Q: What does DFT-HSE06 give for a near-interface C_Si defect in SiO2/4H-SiC(1-100) (at a depth of 5.8 Å in amorphous SiO2 from interface 1, 4-fold coordinated by O) (remark: one site in one model; its depth differs with its charge)?
A: The total spin magnetization in charge state -1 is 1 μ_B, the nearest-neighbour distance of the C atom (C–O), q = -1 is 1.346 Å, the intrinsic atomic orbital (IAO) partial charge of C in charge state -1 is 0.57 e and the peak single-atom spin from Hirshfeld population analysis, on C, in the -1 charge state is 0.60 μ_B.

Q: What does r2SCAN on r2SCAN+rVV10 geometries give for a free-standing (101) slab of tetragonal (P42/nmc) ZrO2 with 6 cation layers (indexed on a 3.6 × 3.6 × 5.2 Å cell, with 2 H2O taken up on each face, doped with 2 La for Zr and 1 O vacancy per 45 Å² cell, dopants in the second cation layer) (remark: not checked against measurements; includes a lasting rearrangement of the host; sensitive to the arrangement of H)?
A: The doping-induced change in the vacuum level difference (dopant-side surface minus opposite surface) is -0.70 eV.

Q: What does DFT-r2SCAN give for the recoil ejection of SiF from the surface of amorphous Si3N4 bearing NH2 and NH, reconstructed and then loaded with 0.9 HF per square nanometre (recoil group: whole SiF, direction: outward normal, Si-N bonds to surface: 3, depth of group's Si below highest atom: 2.60 Å, cell: 1.16 nm², temperature: 0 K) (remark: a learned potential made the glass)?
A: The mean Si-N bond length between it and the substrate before the kick is 1.73 Å, the intra-group Si-F bond length in the unkicked structure is 1.61 Å, the Q_Bader(group) before recoil is 2.25 e, the Bader charge on the kicked Si atom before the kick is 3.11 e and the pre-recoil average Bader net charge of the nitrogen atoms bonded to it is -2.07 e.

Task: estimate the transition-state theory with Eckart tunneling on PW6B95-D3(BJ)//ωB97X-D3(BJ) result for the gas-phase insertion Ti(N(CH3)2)2Cl2 + SiF2 → Ti(N(CH3)2)2(SiClF2)Cl (remark: the same calculation in ωB97M-V missed its lab check on rates; a lower saddle may exist; overstated, as the saddle lies below the reactants; may be far slower at low pressure).
Answer: log10(k∞/cm³ molecule⁻¹ s⁻¹) at 100 °C -11.7, log10(k∞/cm³ molecule⁻¹ s⁻¹) at 200 °C -12.5, log10(k∞/cm³ molecule⁻¹ s⁻¹) at 300 °C -13.0 and log10(k∞/cm³ molecule⁻¹ s⁻¹) at 400 °C -13.3

Q: What does r2SCAN+rVV10 give for a shorted capacitor of wurtzite Al0.86B0.14N (0001) between W-ended WN(0001) electrodes (8 cation planes thick, ordered alloy with zigzag chains of the rarer cation, NiAs-type WN strained to fit the film, single domain, at the interface that the polarization points away from) (remark: not checked against measurements; the electrode is strained by up to 5.5%; an interface reacted)?
A: The distance between the film's outermost cation plane and the first electrode plane is 2.66 Å, the buckling of the first electrode layer is 0.14 Å, the QTAIM charge per unit area on the closer half of the electrode is 4.26 e/nm², the ⟨q_Bader⟩ of the film's outermost N atoms is -2.14 e and the maximum protrusion of film nitrogen beyond the film's outermost cations is 1.04 Å.

Q: What does LDA on PBEsol geometries give for randomly placed interstitial C atoms in CoSi2 [Fm-3m] (2.9 per 100 lattice sites, begun on the site that a learned potential chose) (remark: the interstitials may not be on their most stable site; not fully relaxed)?
A: The change in energy per interstitial if begun instead near sites of Co, with those atoms pushed between the sites is -0.23 eV and the ΔE/interstitial, DFT-search starting site minus original starting site is -0.09 eV.

Task: estimate the DFT-PBEsol result for cubic Ba1 F2 [#225] (fluorite structure, uniaxial tension along [111], all other stress components relaxed) (remark: not checked against measurements).
Answer: nominal tensile strain at the stress maximum 15 %

Task: estimate the rev-vdW-DF2 result for the band of the torsion of CH3 bonded to C (the higher in wavenumber of 2 such; one mode per cell) at the reacting site after the step SiH3(NiPr2) → SiH3* + NiPr2* on clean Ru(0001) (supercell cross-section 1.0 nm²) (remark: not checked against measurements; the product may have lower forms).
Answer: out-of-plane IR intensity per cell 0.5 km/mol